At the HSE06 with spin–orbit coupling level, n-type conduction in CaZn2Sb2 (P-3m1, #164) shows a Seebeck coefficient α for a doping density of 1e+18/cm³ at 900 K of -123 μV K⁻¹, a Seebeck coefficient α for a doping density of 1e+19/cm³ at 900 K of -253 μV K⁻¹, a Seebeck coefficient α for a doping density of 1e+20/cm³ at 900 K of -225 μV K⁻¹ and a Seebeck coefficient α for a doping density of 1e+21/cm³ at 900 K of -77 μV K⁻¹.
According to r2SCAN+U, GaAlCr2O6 (R3, #146) (at 300 K) has a median heat-carrier MFP of 99 nm, a median v_g of heat-carrying phonons of 4.7 km/s and a median τ_ph (heat carriers) of 17 ps.
According to r2SCAN+rVV10, aurous chloride (I4_1/amd, #141) (remark: has imaginary modes) has a minimum phonon frequency (negative if imaginary) of -18 cm^-1 and a frequency of the highest phonon mode of 331 cm^-1.
According to HSE06 with spin–orbit coupling, p-type carriers in lead(II) tellurite (P4_1, #76) has a Seebeck coefficient α for a doping density of 1e+18/cm³ at 600 K of 760 μV K⁻¹, a Seebeck coefficient α for a doping density of 1e+19/cm³ at 600 K of 561 μV K⁻¹, a Seebeck coefficient α for a doping density of 1e+20/cm³ at 600 K of 364 μV K⁻¹ and a Seebeck coefficient α for a doping density of 1e+21/cm³ at 600 K of 173 μV K⁻¹.
According to DFT-r2SCAN, neodymium metaphosphate (C222_1, #20) (remark: signs depend on the cell's orientation) has a piezoelectric matrix element e14 (stress-charge form) of -0.01 C/m², a piezoelectric matrix element e25 (stress-charge form) of -0.11 C/m² and a piezoelectric matrix element e36 (stress-charge form) of 0.07 C/m².
According to r2SCAN+rVV10, Sr2MgSbAs (Cmc21) (at 300 K) has a κ_L along a of 3.7 W m⁻¹ K⁻¹, a lattice thermal conductivity κ_l in the b direction of 2.0 W m⁻¹ K⁻¹ and a phonon thermal conductivity parallel to c of 2.7 W m⁻¹ K⁻¹.
According to HSE06 with spin–orbit coupling, n-type conduction in CaYCuSe2S (Cmcm, #63) has a Seebeck coefficient α for a doping density of 1e+18/cm³ at 600 K of -528 μV K⁻¹, a Seebeck coefficient α for a doping density of 1e+19/cm³ at 600 K of -331 μV K⁻¹, a Seebeck coefficient α for a doping density of 1e+20/cm³ at 600 K of -150 μV K⁻¹ and a Seebeck coefficient α for a doping density of 1e+21/cm³ at 600 K of -43 μV K⁻¹.
At the DFT-r2SCAN level, SrZn(SO4)2 (R-3) (at 300 K) shows an ω at 50% κ_ph accumulation of 63 cm^-1 and an ω at 90% κ_ph accumulation of 178 cm^-1.
At the r2SCAN with spin–orbit coupling level, electrons in SrBiO3 (R3) shows a peak τ-scaled power factor σS²/τ at room temperature of 13 ×10¹⁰ W/(m K² s), a peak τ-scaled power factor σS²/τ at 600 K of 12 ×10¹⁰ W/(m K² s) and a peak τ-scaled power factor σS²/τ at 900 K of 9.7 ×10¹⁰ W/(m K² s).
At the r2SCAN+U level, BaLuCuFeO5 (P4mm, #99) (remark: has imaginary modes) shows a minimum phonon frequency (negative if imaginary) of -63 cm^-1, a frequency of the highest phonon mode of 674 cm^-1 and a zone-center wavenumber ν_LO of the highest longitudinal mode of 659 cm^-1.
According to r2SCAN+rVV10 and r2SCAN, silicon monotelluride (Cmc2_1, #36) has a maximum thickness-shear electromechanical coupling coefficient k² of 3.5 %, a largest effective e_31 of a substrate-clamped film of 0.29 C/m² and a maximum piezoelectric energy-harvesting figure of merit (FOM) of 0.9 GPa.
At the DFT-r2SCAN level, BaVO2(PO4) (P2_1/c, #14) (at 600 K) shows a cubic anharmonic force as a percentage of the harmonic force at classical thermal displacements of 20, a four-phonon share of heat-carrying phonon scattering in per cent of 20 and an off-diagonal contribution to lattice thermal conductivity in percent of 41.
According to HSE06 with spin–orbit coupling, n-type conduction in Ag2In2Te3Se (C2, #5) has a Seebeck coefficient α for a doping density of 1e+18/cm³ at 600 K of -279 μV K⁻¹ and a Seebeck coefficient α for a doping density of 1e+19/cm³ at 600 K of -117 μV K⁻¹.
According to DFT-r2SCAN, Cs2Li14Pb3O14 (Immm, #71) has a formation energy of -1.76 eV per atom.
At the r2SCAN+U level, Ba4LaMn3O12 (R-3m, #166) (at 300 K) shows a cubic anharmonic force as a percentage of the harmonic force at classical thermal displacements of 17, a four-phonon share of heat-carrying phonon scattering in per cent of 19 and an off-diagonal contribution to lattice thermal conductivity in percent of 28.
At the DFT-r2SCAN level, Mg2InCr3S8 (R-3m, #166) shows a root-mean-square displacement of Mg along one axis at 0 K of 0.056 Å, a root-mean-square displacement of In along one axis at 0 K of 0.039 Å, a root-mean-square displacement of Cr along one axis at 0 K of 0.042 Å and a root-mean-square displacement of S along one axis at 0 K of 0.049 Å.